Simulation summary

crystal  case  method  remark  longest iodine-silicon bond length in the adsorbate [Å]  Si-H bond length of the adsorbed species [Å]
SiH2I2 adsorbed on Ni/Si-terminated NiSi(111) precovered with 1.9 Me-amd per nm²  1.54 nm² cell, Me-amd: N,N'-dimethylacetamidinate  rev-vdW-DF2  a pose with a barely broken bond is lower; an adsorbed state may be short-lived; it may split as it lands; the search may have missed a lower arrangement of the layer  2.50  1.48